First-principles data

compound & space group & system & experiment & functional & result \\
\hline
VSrSb$_{2}$ & R$\bar{3}$m & - & - & r2SCAN & D$_{calc}$ 5.668 g/cc; mean nearest-neighbor separation 2.931 Å; unit-cell edge length a 4.190 Å; cell parameter along the c axis 22.09 Å; average of the 6 shortest interatomic distances from the V site 2.804 Å \\
Co2Ga2S5 & P63/mmc & - & - & r2SCAN+rVV10 & D$_{calc}$ 4.395 g/cc; mean nearest-neighbor separation 2.279 Å; unit-cell edge length a 3.555 Å; cell parameter along the c axis 28.83 Å; average of the 7 shortest interatomic distances from the Co site 2.405 Å \\
Na$_{2}$I$_{3}$BrF$_{2}$ & I4mm & - & - & r2SCAN & D$_{calc}$ 3.899 g/cc; mean nearest-neighbor separation 2.525 Å; unit-cell edge length a 4.913 Å; cell parameter along the c axis 19.22 Å; average of the 4 shortest interatomic distances from the Na site 2.457 Å \\
NbAlCa$_{2}$O$_{6}$ & C2/m & - & - & HSE06 & D$_{calc}$ 4.443 g/cc; mean nearest-neighbor separation 1.999 Å; unit-cell edge length a 9.297 Å; cell parameter along the b axis 5.398 Å; cell parameter along the c axis 5.402 Å; ∠(a, c) of the conventional cell 125.3 ° \\
MoHf$_{2}$ & C2/m & - & - & r2SCAN & D$_{calc}$ 12.75 g/cc; mean nearest-neighbor separation 2.757 Å; unit-cell edge length a 10.19 Å; cell parameter along the b axis 4.742 Å; cell parameter along the c axis 5.892 Å; ∠(a, c) of the conventional cell 124.0 ° \\
FeMo$_{4}$ & I4/m & - & - & r2SCAN & D$_{calc}$ 9.706 g/cc; mean nearest-neighbor separation 2.663 Å; unit-cell edge length a 6.922 Å; cell parameter along the c axis 3.140 Å; average of the 8 shortest interatomic distances from the Fe site 2.696 Å \\
Au2Ag2Ga & P4/mbm & - & - & r2SCAN & D$_{calc}$ 12.13 g/cc; mean nearest-neighbor separation 2.656 Å; unit-cell edge length a 6.749 Å; cell parameter along the c axis 4.083 Å; minimum pair distance r$_{min}$ around Au sites 2.573 Å \\
Cs2Ba2PAs & P4mm & - & - & PBEsol & D$_{calc}$ 4.260 g/cc; mean nearest-neighbor separation 3.275 Å; unit-cell edge length a 5.553 Å; cell parameter along the c axis 8.171 Å; average of the 4 shortest interatomic distances from the Ba site 3.208 Å \\
CZTS & Pm & - & Cu2ZnSnS4 (tetragonal, I-4): density 4.6 g/cm³ & r2SCAN & D$_{calc}$ 4.583 g/cc; mean nearest-neighbor separation 2.306 Å \\
Sn2ZrS4Te2 & P-3m1 & - & - & r2SCAN+rVV10 & D$_{calc}$ 5.050 g/cc; mean nearest-neighbor separation 2.671 Å; unit-cell edge length a 3.794 Å; cell parameter along the c axis 18.78 Å; average of the 3 shortest interatomic distances from the Sn site 2.616 Å \\
Ni$_{4}$Hf$_{3}$ & I4/mmm & - & - & r2SCAN & D$_{calc}$ 12.08 g/cc; mean nearest-neighbor separation 2.617 Å; unit-cell edge length a 3.251 Å; cell parameter along the c axis 20.03 Å; Hf-site bond distance averaged over the first neighbor shell 2.911 Å \\
InZn$_{2}$Ba$_{2}$ & C2/c & - & - & r2SCAN & D$_{calc}$ 5.579 g/cc; mean nearest-neighbor separation 3.038 Å; cell parameter along the b axis 6.547 Å; ∠(a, c) of the conventional cell 103.3 ° \\
Ni$_{5}$Co$_{4}$Mo$_{3}$ & P4/mmm & - & - & PBEsol & D$_{calc}$ 9.934 g/cc; mean nearest-neighbor separation 2.502 Å; unit-cell edge length a 3.551 Å; cell parameter along the c axis 10.83 Å; average of the 12 shortest interatomic distances from the Mo site 2.525 Å \\
ZrCoO$_{3}$ & R$\bar{3}$ & - & - & HSE06 & D$_{calc}$ 5.658 g/cc; mean nearest-neighbor separation 2.039 Å; unit-cell edge length a 5.355 Å; cell parameter along the c axis 14.05 Å; average of the 6 shortest interatomic distances from the Co site 2.155 Å \\
Sc$_{2}$O & P6$_{3}$mc & - & - & r2SCAN & D$_{calc}$ 3.740 g/cc; mean nearest-neighbor separation 2.236 Å; unit-cell edge length a 3.223 Å; cell parameter along the c axis 10.45 Å; average of the 6 shortest interatomic distances from the O site 2.237 Å \\
CdNi$_{2}$Co & P4/mmm & - & - & PBEsol & D$_{calc}$ 9.605 g/cc; mean nearest-neighbor separation 2.478 Å; unit-cell edge length a 2.685 Å; cell parameter along the c axis 6.923 Å; average of the 12 shortest interatomic distances from the Cd site 2.723 Å \\
cubic silver phosphate & - & uniaxially strained by +0.8% along [001] & unstrained Ag3PO4 (P-43n): density 6.37 g/cm³ & HSE06 & D$_{calc}$ 6.239 g/cc; mean nearest-neighbor separation 1.863 Å; shortest O–neighbor distance in the first coordination shell 1.546 Å; longest O bond length in the first coordination shell 1.546 Å; mean transverse strain ε$_{trans}$ -0.305 % \\
MoMnFeZn & F-43m & - & - & PBEsol & D$_{calc}$ 9.316 g/cc; mean nearest-neighbor separation 2.507 Å; unit-cell edge length a 5.789 Å; average of the 8 shortest interatomic distances from the Zn site 2.507 Å \\
Al$_{7}$Fe$_{2}$Mn$_{2}$ & C2/m & - & - & r2SCAN & D$_{calc}$ 4.451 g/cc; mean nearest-neighbor separation 2.479 Å; unit-cell edge length a 6.299 Å; cell parameter along the b axis 7.739 Å; cell parameter along the c axis 6.489 Å; ∠(a, c) of the conventional cell 104.5 ° \\
Al$_{3}$PtIr$_{2}$ & Cmmm & - & - & r2SCAN & D$_{calc}$ 13.27 g/cc; mean nearest-neighbor separation 2.614 Å; unit-cell edge length a 4.063 Å; cell parameter along the b axis 12.20 Å; cell parameter along the c axis 3.335 Å; average of the 14 shortest interatomic distances from the Ir site 2.797 Å \\
Ag4Cl2IBr & Fmm2 & - & - & HSE06 & D$_{calc}$ 4.817 g/cc; mean nearest-neighbor separation 2.677 Å \\
C$_{4}$H$_{5}$NO$_{4}$Se & P$\bar{1}$ & - & - & rVV10 & D$_{calc}$ 2.213 g/cc; mean nearest-neighbor separation 1.253 Å; unit-cell edge length a 6.586 Å; cell parameter along the b axis 7.480 Å; cell parameter along the c axis 7.525 Å; average of the 2 shortest interatomic distances from the Se site 1.630 Å \\
Al4Co & Cmmm & - & - & PBEsol & D$_{calc}$ 3.787 g/cc; mean nearest-neighbor separation 2.465 Å; unit-cell edge length a 4.369 Å; cell parameter along the b axis 11.12 Å; cell parameter along the c axis 3.011 Å; average of the 8 shortest interatomic distances from the Al site 2.669 Å \\
RePd7Pt & Imm2 & - & - & r2SCAN & D$_{calc}$ 13.97 g/cc; mean nearest-neighbor separation 2.679 Å; unit-cell edge length a 3.921 Å; cell parameter along the b axis 8.260 Å; cell parameter along the c axis 8.266 Å; average of the 12 shortest interatomic distances from the Re site 2.714 Å \\
Se & C2221 & - & Se (hexagonal-rhombohedral, gray, P3121): density 4.8 g/cm³ & rev-vdW-DF2 & D$_{calc}$ 4.623 g/cc; mean nearest-neighbor separation 2.306 Å; unit-cell edge length a 5.395 Å; cell parameter along the b axis 8.903 Å; cell parameter along the c axis 4.725 Å; Se-site bond distance averaged over the first neighbor shell 2.306 Å \\
Cu$_{3}$TiZr$_{2}$ & P4/mmm & - & - & r2SCAN & D$_{calc}$ 7.128 g/cc; mean nearest-neighbor separation 2.731 Å; unit-cell edge length a 3.194 Å; cell parameter along the c axis 9.615 Å; Cu-site bond distance averaged over the first neighbor shell 2.902 Å \\
Al$_{5}$Ga$_{3}$N$_{7}$As & R3m & - & - & r2SCAN & D$_{calc}$ 4.509 g/cc; mean nearest-neighbor separation 1.936 Å; unit-cell edge length a 3.189 Å; cell parameter along the c axis 64.87 Å; average of the 4 shortest interatomic distances from the N site 1.935 Å \\
C$_{10}$H$_{34}$N$_{4}$Rb$_{2}$O$_{22}$P$_{4}$ & P$\bar{1}$ & - & - & r2SCAN+D3(BJ) & D$_{calc}$ 1.994 g/cc; mean nearest-neighbor separation 1.160 Å; unit-cell edge length a 6.684 Å; cell parameter along the c axis 15.69 Å; average of the 5 shortest interatomic distances from the Rb site 2.845 Å \\
OsV$_{3}$Hf$_{2}$ & R$\bar{3}$m & - & - & r2SCAN & D$_{calc}$ 12.01 g/cc; mean nearest-neighbor separation 2.716 Å; unit-cell edge length a 5.170 Å; cell parameter along the c axis 12.54 Å; average of the 6 shortest interatomic distances from the Os site 2.569 Å \\
Al$_{2}$Ga$_{3}$In$_{2}$N$_{7}$ & R3m & - & - & HSE06 & D$_{calc}$ 5.738 g/cc; mean nearest-neighbor separation 1.940 Å; unit-cell edge length a 3.247 Å; cell parameter along the c axis 56.18 Å; average of the 4 shortest interatomic distances from the N site 1.997 Å \\
C$_{10}$H$_{7}$I$_{2}$NO$_{3}$S & P$\bar{1}$ & - & - & HSE06+D3 & D$_{calc}$ 2.413 g/cc; mean nearest-neighbor separation 1.286 Å; unit-cell edge length a 4.815 Å; cell parameter along the b axis 7.974 Å; cell parameter along the c axis 17.47 Å; I-site bond distance averaged over the first neighbor shell 2.049 Å \\
NbSeS & P$\bar{3}$m1 & P$\bar{3}$m1 chemical order, 12% hetero-pairs & - & r2SCAN+D3(BJ) & D$_{calc}$ 5.515 g/cc; mean nearest-neighbor separation 2.535 Å; unit-cell edge length a 3.415 Å; cell parameter along the c axis 24.32 Å \\